Calculated properties

[r2SCAN] YNp2CN2 (P4/nmm, no. 129): volume = 15 Å³ per atom
[HSE06] potassium metaaluminate (P41212, no. 92): calculated least direct gap = 5.55 eV